Computed values

## amorphous In-Ga mixed oxide with a molar In-to-Ga ratio of 1:2, O atom (bonded to 1 In and 2 Ga; 3.51 Å from the defect) at interstitial H (charge -1; as a hydroxyl; nearest metals Ga at 2.4 Å, Ga at 2.5 Å, Ga at 2.7 Å, Ga at 2.8 Å and In at 3.2 Å)
LAK on r2SCAN geometries results
remark: such values missed their lab check; a learned potential made the glass; it may ionize in a larger cell; metals trap two of the electrons, and in HSE06 such forms are almost never as stable as charge +1
C_Q(¹⁷O): 5.30 MHz

## In-Ga-Zn oxide (amorphous, 1:3:6 metal atomic ratio), O atom (bonded to 2 Ga and 2 Zn at 1.89 to 2.18 Å), non-defective cell, melt-quench realization 6
r2SCAN with semicore states results
remark: such values missed their lab check; a learned potential made the glass
C_Q(¹⁷O): -1.69 MHz

## amorphous Ga-Zn mixed oxide with a molar Ga-to-Zn ratio of 1:2, O atom (bonded to 1 Ga and 2 Zn; to 1 Ga and 3 Zn without the defect; 2.91 Å from the defect) at an O vacancy holding one H (charge -1; as H on metal; the missing O was bonded to 2 Ga and 1 Zn; nearest metals Zn at 1.8 Å, Ga at 1.9 Å, Ga at 2.1 Å, Zn at 2.7 Å and Ga at 3.4 Å)
LAK on r2SCAN geometries results
remark: such values missed their lab check; a learned potential made the glass; metals trap two of the electrons, and in HSE06 such forms are almost never as stable as charge +1; the sign means little, as η is near 1
C_Q(¹⁷O): -3.18 MHz

## amorphous In-Ga mixed oxide with a molar In-to-Ga ratio of 1:1, O atom (bonded to 2 In and 1 Ga at 1.77 to 2.15 Å), non-defective cell, melt-quench realization 5
LAK on r2SCAN geometries results
remark: such values missed their lab check; a learned potential made the glass
C_Q(¹⁷O): 5.16 MHz

## amorphous In-Ga oxide (In:Ga = 1:5), O atom (bonded to 3 Ga; 3.23 Å from the defect) at an O vacancy (charge 0; the missing O was bonded to 3 Ga; nearest metals Ga at 1.4 Å, Ga at 1.6 Å, Ga at 2.8 Å, Ga at 3.2 Å and Ga at 3.4 Å)
r2SCAN meta-GGA results
remark: such values missed their lab check; a learned potential made the glass
C_Q(¹⁷O): 4.50 MHz
asymmetry ηQ of the quadrupole coupling tensor: 0.39

## amorphous In-Zn mixed oxide with a molar In-to-Zn ratio of 1:3, O atom (bonded to 1 In and 3 Zn; 3.57 Å from the defect) at interstitial H (charge -1; as a hydroxyl; nearest metals Zn at 2.4 Å, Zn at 2.9 Å, In at 2.9 Å, Zn at 2.9 Å and In at 3.0 Å)
LAK on r2SCAN geometries results
remark: such values missed their lab check; a learned potential made the glass; it may ionize in a larger cell; metals trap two of the electrons, and in HSE06 such forms are almost never as stable as charge +1; includes a lasting rearrangement of the glass
C_Q(¹⁷O): -1.64 MHz

## In-Ga-Zn oxide (amorphous, 3:2:1 metal atomic ratio), O atom (bonded to 1 In and 2 Ga; 3.27 Å from the defect) at an O vacancy holding one H (charge -1; as H on metal; the missing O was bonded to 4 In; nearest metals In at 1.9 Å, In at 2.1 Å, In at 2.4 Å, In at 2.9 Å and Ga at 3.5 Å)
HSE06 on r2SCAN geometries results
remark: such values missed their lab check; a learned potential made the glass; it may ionize in a larger cell; metals trap two of the electrons, and in HSE06 such forms are almost never as stable as charge +1
C_Q(¹⁷O): 3.87 MHz

## amorphous In-Zn oxide (In:Zn = 5:1), O atom (bonded to 4 In; 2.61 Å from the defect) at interstitial H (charge -1; as H on metal; nearest metals In at 1.8 Å, In at 2.2 Å, In at 2.8 Å, In at 3.0 Å and In at 3.3 Å)
r2SCAN meta-GGA results
remark: such values missed their lab check; a learned potential made the glass; the structure isn't a minimum in HSE06; usually not the lowest form at this charge
C_Q(¹⁷O): 3.15 MHz
asymmetry ηQ of the quadrupole coupling tensor: 0.40

## amorphous In-Ga-Zn oxide (In:Ga:Zn = 4:1:1), O atom (bonded to 1 In, 2 Ga and 1 Zn at 1.88 to 2.27 Å), defect-free, quenched sample 7
r2SCAN with semicore states results
remark: such values missed their lab check; a learned potential made the glass
C_Q(¹⁷O): -3.12 MHz

## In-Ga-Zn oxide (amorphous, 1:1:4 metal atomic ratio), O atom (bonded to 1 In, 1 Ga and 1 Zn; 3.34 Å from the defect) at an O vacancy with one H 3.0 Å away (charge -1; as H on metal; the missing O was bonded to 1 In and 2 Zn; the metals nearest to the vacant site are In at 1.5 Å, Zn at 1.7 Å, Zn at 2.6 Å, Ga at 3.1 Å and Zn at 3.1 Å)
r2SCAN meta-GGA results
remark: such values missed their lab check; a learned potential made the glass; metals trap two of the electrons, and in HSE06 such forms are almost never as stable as charge +1
C_Q(¹⁷O): 4.70 MHz
asymmetry ηQ of the quadrupole coupling tensor: 0.42

## In-Ga-Zn oxide (amorphous, 2:1:1 metal atomic ratio), O atom (bonded to 1 In, 1 Ga and 1 Zn; 2.63 Å from the defect) at an O vacancy (charge +2; the missing O was bonded to 3 In and 1 Zn; nearest metals In at 2.2 Å, In at 2.4 Å, In at 2.4 Å, Zn at 2.9 Å and Ga at 3.5 Å)
r2SCAN meta-GGA results
remark: such values missed their lab check; a learned potential made the glass; includes a lasting rearrangement of the glass
C_Q(¹⁷O): 4.62 MHz
asymmetry ηQ of the quadrupole coupling tensor: 0.89

## amorphous Ga-Zn mixed oxide with a molar Ga-to-Zn ratio of 1:1, O atom (bonded to 2 Ga and 2 Zn; 3.92 Å from the defect) at interstitial H (charge -1; as a hydroxyl; nearest metals Zn at 2.4 Å, Zn at 2.4 Å, Zn at 2.6 Å, Zn at 2.7 Å and Zn at 3.2 Å)
LAK on r2SCAN geometries results
remark: such values missed their lab check; a learned potential made the glass; metals trap two of the electrons; includes a lasting rearrangement of the glass
C_Q(¹⁷O): -2.40 MHz